Zn2InGaO5 (P6_3/mmc) was studied in r²SCAN, where its lattice contribution to the thermal conductivity along a at room temperature (Boltzmann transport, r2SCAN functional) equals 27.35 W/m-K, its κ_lat,b (300 K, BTE, r2SCAN) equals 27.35 W/m-K, its c-axis κ_lat at room temperature from first-principles Boltzmann transport (r²SCAN) equals 15.14 W/m-K, its r2SCAN BTE mean free path Λ_50 at 50% thermal conductivity accumulation at room temperature equals 116.1 nm, its average lattice thermal conductivity κ_L at room temperature without isotope scattering (Boltzmann transport equation, r2SCAN) equals 24.10 W/m-K and its r2SCAN BTE 4ph share of heat-carrying phonon scattering at room temperature equals 6.6 %.